Within DFT-r2SCAN, the neutral Mo_Ta defect in TaMoCo4Pt2 (Amm2) (32-atom cell) is found to have a mean outward relaxation of the nearest neighbours around the defect of -0.019 Å and a maximum host-atom displacement of 0.027 Å.
The neutral V_Mg defect in MgLaRh4 (F-43m) (24-atom cell) was studied in DFT-r2SCAN, where its mean outward relaxation of the nearest neighbours around the defect equals 0.010 Å and its maximum host-atom displacement equals 0.356 Å.
A neutral S vacancy in Cd5S4Se (I-4) (30-atom cell) was studied in DFT-r2SCAN, where its mean outward relaxation of the nearest neighbours around the defect equals -0.287 Å and its maximum host-atom displacement equals 0.592 Å.
The neutral V_Y defect in YNiAl4 (P21/m) (24-atom cell) was studied in DFT-r2SCAN, where its mean outward relaxation of the nearest neighbours around the defect equals -0.046 Å and its maximum host-atom displacement equals 0.111 Å.
The neutral V_Zn defect (site 3 of 3) in Mg3Cd2Zn3O8 (Cm) (32-atom cell) was studied in DFT-r2SCAN, where its mean outward relaxation of the nearest neighbours around the defect equals 0.228 Å and its maximum host-atom displacement equals 0.337 Å.
The neutral V_Co defect (6-fold site) in Co5NiSe8 (I-4m2) (28-atom cell) was studied in DFT-r2SCAN, where its mean outward relaxation of the nearest neighbours around the defect equals 0.056 Å and its maximum host-atom displacement equals 0.091 Å.
The neutral In_Ag defect (site 3 of 8) in AuAg8In3 (P3m1) (48-atom cell) was studied in DFT-r2SCAN, where its mean outward relaxation of the nearest neighbours around the defect equals 0.019 Å and its maximum host-atom displacement equals 0.046 Å.
Within DFT-r2SCAN, a neutral Mg-on-Ga antisite (site 2 of 2) in MgAg5Ga6 (C2/m) (36-atom cell) is found to have a mean outward relaxation of the nearest neighbours around the defect of 0.018 Å and a maximum host-atom displacement of 0.072 Å.
A neutral Pt vacancy in NbPtCu4 (F-43m) (24-atom cell) was studied in DFT-r2SCAN, where its mean outward relaxation of the nearest neighbours around the defect equals -0.008 Å and its maximum host-atom displacement equals 0.026 Å.
Within DFT-HSE06, the neutral V_In defect (site 3 of 4) in In4S3Se3 (Cm) (30-atom cell) is found to have a mean outward relaxation of the nearest neighbours around the defect of -0.305 Å and a maximum host-atom displacement of 1.483 Å.
A neutral Co vacancy (site 1 of 3) in Ti6TaCo5 (Immm) (24-atom cell) was studied in DFT-PBEsol, where its mean outward relaxation of the nearest neighbours around the defect equals -0.043 Å and its maximum host-atom displacement equals 0.074 Å.
The neutral S_Te defect in Zn2STe (R3m) (28-atom cell) was studied in DFT-r2SCAN, where its mean outward relaxation of the nearest neighbours around the defect equals -0.218 Å and its maximum host-atom displacement equals 0.226 Å.